Formula  Symmetry  System  Functional  Remark  Result
ZrO2:Y,V (9.38 and 9.38 cat%, respectively) in the monoclinic P21/c phase  -  stress-free, one quasi-random Zr26Y3V3O64 cell  LDA  not checked against measurements  direction-averaged optical permittivity 5.60
a-InGaZnO4 (6.9 OH/nm²)  -  band of the O-H stretch of OH bonded to Ga and In (2 modes per cell), 1.2 nm² cell  PBEsol  not checked against measurements; one small patch, and a learned potential made the glass  infrared intensity per cell for polarization perpendicular to the surface 40 km/mol
Cu atom dissolved interstitially in amorphous W2C  -  relaxed from the largest voids, mean over sites  r²SCAN  a learned potential made the glass  Bader charge of Cu at the saddle point of the lowest-barrier hop 0.00 e; Bader volume of Cu at the saddle point of the lowest-barrier hop 10.9 Å3; local magnetic moment of Cu at the transition state of the lowest-barrier jump 0.0 Bohr magnetons; d_min(Cu–X), X = any atom, at the lowest-energy-barrier saddle point 2.02 Å
NiAs-type IrSn  P63/mmc  -  RPBE  not checked against measurements  λ_ep 0.338; λ_tr along the a axis 0.325; λ_tr,c 0.403; ω_log 9.50 meV
Mo(110) (clean surface)  -  reaction MoO2Cl2 → MoO2Cl* + Cl* at a full inhibitor layer of HCOOH (bound by HCOOH → CHO2* + ½ H2; 7.2 per nm²), 1.54 nm² cell  rev-vdW-DF2//r2SCAN+rVV10  not checked against measurements; the adsorbed precursor is ionized, so this holds only at about one per cell; the top may be a constrained point on the way into the layer  activation barrier relative to the adsorbed state 1.55 eV
Al(CH3O)(CH3)2 adsorbed on Al-terminated Al3Ta(110)  -  -  optB88-vdW//rev-vdW-DF2  the same calculation in rev-vdW-DF2 missed its lab check  E_ads (negative if bound) -1.99 eV; formation energy taking Al(s), CH4(g), H2O(g) and H2(g) as the reference states -0.60 eV
3C-SiC  F-43m  Ru on C's site, neutral, 1e20 defects/cm³  PBEsol (partly with r2SCAN force constants) + T-matrix and Boltzmann transport  the same calculation in r2SCAN missed its lab check; from a small supercell, whose images affect the defect strongly  average rate of phonon scattering by defects at 2 THz from bond-stiffness changes alone 0.22 ns⁻¹; average rate of phonon scattering by defects at 3 THz from bond-stiffness changes alone 1.3 ns⁻¹; average rate of phonon scattering by defects at 4 THz from bond-stiffness changes alone 6.5 ns⁻¹; average rate of phonon scattering by defects at 6 THz from bond-stiffness changes alone 73 ns⁻¹; average rate of phonon scattering by defects at 8 THz from bond-stiffness changes alone 150 ns⁻¹; average rate of phonon scattering by defects at 12 THz from bond-stiffness changes alone 100 ns⁻¹
the gas-phase dissociative electron attachment e⁻ + SH(OMe) → SH⁻ + OCH3  -  -  B2GP-PLYP-D3(BJ)//ωB97X-D3(BJ)  not checked against measurements  thermochemical onset at 0 K 0.28 eV
gas-phase dissociation Si(NMe2)⁻ → Si + NMe2⁻  -  -  ωB97M-V//ωB97X-D3(BJ)  not checked against measurements; a ground state's spin is unsure  dissociation energy at 0 K 3.52 eV
amorphous multicomponent oxide with In, Ga and Zn cations in a mole ratio of 2:2:1  -  In atom (bonded to 6 O; 2.90 Å from the defect) at interstitial H (charge +1; as a hydroxyl; nearest metals Ga at 2.5 Å, In at 2.7 Å, Ga at 2.8 Å, Zn at 2.8 Å and In at 2.9 Å)  HSE06 on r2SCAN geometries  such values missed their lab check, which had only other elements; a learned potential made the glass  ¹¹⁵In quadrupole coupling C_Q (eQV_zz/h) 99 MHz
aqueous cleavage of the Si-N bond of Si(NHSiH3)3-NH2 (a cluster model of silicon nitride) by NH2OH (by its O)  -  3 further explicit waters, etchant at 1 mol/L, associative path  ωB97M-V/C-PCM//B3LYP-D4  this method missed its lab check  relative Gibbs energy of the pre-reactive complex (25 °C, separated reactants as zero) 29.4 kJ mol⁻¹; ΔG_TS1 relative to the sum of the isolated reactants (Si–O bond making, T = 25 °C) 87.0 kJ mol⁻¹; G(adduct intermediate) − G(separated reactants) at 25 °C 32.1 kJ mol⁻¹; ΔG(isolated reactants → transition state 2) for cleavage of the Si–N bond at 25 °C 29.0 kJ mol⁻¹; Gibbs free energy of the product complex relative to the separated reactants at 25 °C -8.3 kJ mol⁻¹
gas-phase dissociative ionization e⁻ + W(tBu)F5 → W(tBu)F4 + F⁺ + 2 e⁻  -  -  ωB97M-V//ωB97X-D3(BJ)  not checked against measurements  thermochemical onset at 0 K 21.58 eV
Nb2O5 with an amorphous structure  -  one He atom, at one cell's lowest site, centred 3.05 Å from the nearest atom of the undisturbed glass, closest contact He to O 3.06 Å  r2SCAN on r2SCAN+rVV10 geometries  not checked against measurements; a learned potential made the glass  E_sol (vs. free gas, < 0 if bound) -0.01 eV
amorphous HfO2 with an initial OH coverage of 6.7 nm⁻², after substitution of 0.8 OH/nm² by Br  -  1.20 nm² cell  r2SCAN+rVV10  from a provisional projection; one patch of a glass that a learned potential made  back-bond strength as mean ICOHP before modification, Hf–O bonds that stay intact at surface Hf bonding to 1 added Br -4.06 eV; ⟨ICOHP⟩ of intact Hf–O backbonds, after modification, surface Hf with 1 added Br -4.26 eV
wurtzite ZnO  P63mc  P on O's site  r²SCAN  this charge state isn't settled  nearest-neighbour distance d_NN of P (neighbour: O), charge +5 1.59 Å; off-centre displacement of the P atom at charge +5 1.64 Å; nearest-neighbour distance d_NN of P (neighbour: O), charge +4 1.57 Å; off-centre displacement of the P atom at charge +4 2.01 Å; nearest-neighbour distance d_NN of P (neighbour: Zn), charge 0 2.21 Å; off-centre displacement of the P atom at charge 0 0.05 Å
gaseous isobutene  -  C atom (bonded to 3 C), isolated molecule  r2SCAN on r2SCAN+rVV10 geometries  -  ground-state QTAIM charge of C -0.10 e; final-state partial charge on C from Bader analysis, including the charge of the core hole -1.19 e